Q: What does r2SCAN give for wz-AlN with a cation-site Sc concentration of 41.7% ((0001) film, -1% biaxial strain, one Al28Sc20N48 SQS) (remark: not checked against measurements)?
A: The clamped static relative permittivity perpendicular to the c axis is 9.71 and the ε33^S (static) is 12.95.

Q: What does LDA give for Ca/Ti co-substituted wurtzite AlN with cation-site fractions of 16.7% Ca and 16.7% Ti ((0001) film, -2% biaxial strain, one Al32Ca8Ti8N48 SQS) (remark: not checked against measurements)?
A: The clamped static relative permittivity perpendicular to the c axis is 10.45 and the ε33^S (static) is 12.62.

Task: estimate the HSE06 result for wz-AlN with a cation-site Sb concentration of 25% (fully relaxed, single Al36Sb12N48 SQS).
Answer: clamped static relative permittivity perpendicular to the c axis 17.91 and ε33^S (static) 17.43

Task: estimate the PBEsol result for wz-GaN with a cation-site La concentration of 16.7% ((0001) film, +3% biaxial strain, one Ga40La8N48 SQS) (remark: not checked against measurements).
Answer: clamped static relative permittivity perpendicular to the c axis 14.53 and ε33^S (static) 16.01

Task: estimate the r2SCAN result for Sr/Sn co-substituted wurtzite AlN with cation-site fractions of 8.33% Sr and 8.33% Sn (fully relaxed, single Al40Sr4Sn4N48 SQS).
Answer: clamped static relative permittivity perpendicular to the c axis 8.93 and ε33^S (static) 11.10

Q: What does LDA give for wz-Zn0.67Mg0.33O with a cation-site Ca concentration of 4.17% (fully relaxed, single Zn30Mg16Ca2O48 SQS) (remark: not checked against measurements)?
A: The clamped static relative permittivity perpendicular to the c axis is 7.50 and the ε33^S (static) is 8.61.

Task: estimate the r2SCAN result for wurtzite AlN doped with In (25% of all cation sites), with the dopants filling adjacent c-planes in sequence (supercell of Al36In12N48, σij = 0 for all components).
Answer: clamped static relative permittivity perpendicular to the c axis 8.99 and ε33^S (static) 9.78

Q: What does LDA give for Mg/Hf co-substituted wurtzite AlN with cation-site fractions of 16.7% Mg and 16.7% Hf ((0001) film, -1% biaxial strain, one Al32Mg8Hf8N48 SQS) (remark: not checked against measurements)?
A: The clamped static relative permittivity perpendicular to the c axis is 9.21 and the ε33^S (static) is 12.01.

Q: What does r2SCAN+rVV10 give for wz-Al0.75Sc0.25N with a cation-site Ga concentration of 16.7% ((0001) film, +1% biaxial strain, one Al28Sc12Ga8N48 SQS) (remark: not checked against measurements)?
A: The clamped static relative permittivity perpendicular to the c axis is 9.50 and the ε33^S (static) is 12.59.

Task: estimate the r2SCAN+rVV10 result for Ca/Ti co-substituted wurtzite GaN with cation-site fractions of 16.7% Ca and 16.7% Ti ((0001) film, +2% biaxial strain, one Ga32Ca8Ti8N48 SQS) (remark: not checked against measurements).
Answer: clamped static relative permittivity perpendicular to the c axis 12.35 and ε33^S (static) 14.31

Task: estimate the r2SCAN result for wz-Al0.75Sc0.25N with a cation-site Lu concentration of 4.17% (fully relaxed, single Al34Sc12Lu2N48 SQS).
Answer: clamped static relative permittivity perpendicular to the c axis 9.29 and ε33^S (static) 12.33

Task: estimate the r2SCAN+rVV10 result for wurtzite GaN with Dy on 16.7% of the cation sites (stress-free, one quasi-random Ga40Dy8N48 cell) (remark: not checked against measurements).
Answer: clamped static relative permittivity perpendicular to the c axis 10.57 and ε33^S (static) 12.36

Q: What does r2SCAN+rVV10 give for Ca/Zr co-substituted wurtzite AlN with cation-site fractions of 16.7% Ca and 16.7% Zr ((0001) film, +2% biaxial strain, one Al32Ca8Zr8N48 SQS) (remark: not checked against measurements)?
A: The clamped static relative permittivity perpendicular to the c axis is 10.55 and the ε33^S (static) is 13.97.

Task: estimate the r2SCAN+rVV10 result for wurtzite ZnO with Li on 8.33% of the cation sites and Al on 8.33% of the cation sites (stress-free, one quasi-random Zn40Li4Al4O48 cell) (remark: not checked against measurements).
Answer: clamped static relative permittivity perpendicular to the c axis 8.59 and ε33^S (static) 9.68

Q: What does r2SCAN give for wurtzite Al0.67Sc0.33N co-doped with 2.08% C and 2.08% O on the anion sublattice (fully relaxed, single Al32Sc16CN46O SQS)?
A: The clamped static relative permittivity perpendicular to the c axis is 9.52 and the ε33^S (static) is 13.48.

Q: What does r2SCAN give for wz-AlN with a cation-site Y concentration of 33.3% ((0001) film, -3% biaxial strain, one Al32Y16N48 SQS) (remark: not checked against measurements)?
A: The clamped static relative permittivity perpendicular to the c axis is 10.47 and the ε33^S (static) is 12.27.

Q: What does LDA give for Zn/Si co-substituted wurtzite GaN with cation-site fractions of 16.7% Zn and 16.7% Si ((0001) film, -2% biaxial strain, one Ga32Zn8Si8N48 SQS) (remark: not checked against measurements)?
A: The clamped static relative permittivity perpendicular to the c axis is 9.61 and the ε33^S (static) is 10.87.

Q: What does HSE06 give for B4-type GaN with 16.7% of its cation sites occupied by Sc, columnar dopant ordering along the c axis (supercell of Ga40Sc8N48, σij = 0 for all components) (remark: not checked against measurements)?
A: The clamped static relative permittivity perpendicular to the c axis is 9.83 and the ε33^S (static) is 11.30.

Q: What does PBEsol give for wz-AlN with a cation-site Yb concentration of 33.3% (fully relaxed, single Al32Yb16N48 SQS)?
A: The clamped static relative permittivity perpendicular to the c axis is 9.96 and the ε33^S (static) is 13.19.

Task: estimate the HSE06 result for Mg/Zr co-substituted wurtzite GaN with cation-site fractions of 4.17% Mg and 4.17% Zr (fully relaxed, single Ga44Mg2Zr2N48 SQS) (remark: not checked against measurements).
Answer: clamped static relative permittivity perpendicular to the c axis 9.52 and ε33^S (static) 10.87

Task: estimate the HSE06 result for B4-type AlN with 8.33% of its cation sites occupied by In, columnar dopant ordering along the c axis (supercell of Al44In4N48, σij = 0 for all components).
Answer: clamped static relative permittivity perpendicular to the c axis 8.02 and ε33^S (static) 9.42

Task: estimate the r2SCAN+rVV10 result for wz-Al0.83Sc0.17N with a cation-site In concentration of 2.08% (fully relaxed, single Al39Sc8InN48 SQS).
Answer: clamped static relative permittivity perpendicular to the c axis 8.69 and ε33^S (static) 10.85

Q: What does HSE06 give for wz-AlN with a cation-site Cr concentration of 8.33% (fully relaxed, single Al44Cr4N48 SQS)?
A: The clamped static relative permittivity perpendicular to the c axis is 8.32 and the ε33^S (static) is 9.88.

Task: estimate the PBEsol result for wz-GaN with a cation-site B concentration of 4.17% ((0001) film, -2% biaxial strain, one Ga46B2N48 SQS) (remark: not checked against measurements).
Answer: clamped static relative permittivity perpendicular to the c axis 9.64 and ε33^S (static) 11.02

Task: estimate the r2SCAN result for wurtzite Al0.75Sc0.25N co-doped with 4.17% C and 4.17% O on the anion sublattice (fully relaxed, single Al36Sc12C2N44O2 SQS).
Answer: clamped static relative permittivity perpendicular to the c axis 9.16 and ε33^S (static) 14.13

Q: What does r2SCAN give for Zn/Hf co-substituted wurtzite AlN with cation-site fractions of 8.33% Zn and 8.33% Hf ((0001) film, 0% biaxial strain, one Al40Zn4Hf4N48 SQS) (remark: not checked against measurements)?
A: The clamped static relative permittivity perpendicular to the c axis is 8.58 and the ε33^S (static) is 11.41.

Q: What does LDA give for wz-Al0.67Sc0.33N with a cation-site La concentration of 12.5% (fully relaxed, single Al26Sc16La6N48 SQS)?
A: The clamped static relative permittivity perpendicular to the c axis is 12.54 and the ε33^S (static) is 16.67.

Task: estimate the HSE06 result for wurtzite AlN doped with Y (25% of all cation sites), with the dopants filling adjacent c-planes in sequence (supercell of Al36Y12N48, σij = 0 for all components) (remark: the cell is held, and may deform if free).
Answer: clamped static relative permittivity perpendicular to the c axis 10.37 and ε33^S (static) 9.92

Q: What does LDA give for AlN (wurtzite), Si content 6.25% of cation sites, compensating cation vacancies 2.08% of cation sites ((0001) film, 0% biaxial strain, one Al44Si3N48 SQS) (remark: not checked against measurements)?
A: The clamped static relative permittivity perpendicular to the c axis is 8.25 and the ε33^S (static) is 9.75.

Task: estimate the PBEsol result for wz-AlN with a cation-site La concentration of 33.3% ((0001) film, -2% biaxial strain, one Al32La16N48 SQS) (remark: not checked against measurements).
Answer: clamped static relative permittivity perpendicular to the c axis 16.66 and ε33^S (static) 18.51

Task: estimate the r2SCAN+rVV10 result for Mg/Si co-substituted wurtzite Al0.67Sc0.33N with cation-site fractions of 4.17% Mg and 4.17% Si (fully relaxed, single Al28Sc16Si2Mg2N48 SQS).
Answer: clamped static relative permittivity perpendicular to the c axis 9.48 and ε33^S (static) 12.87

Q: What does LDA give for wz-AlN with a cation-site Gd concentration of 33.3% ((0001) film, -1% biaxial strain, one Al32Gd16N48 SQS) (remark: not checked against measurements)?
A: The clamped static relative permittivity perpendicular to the c axis is 11.20 and the ε33^S (static) is 13.59.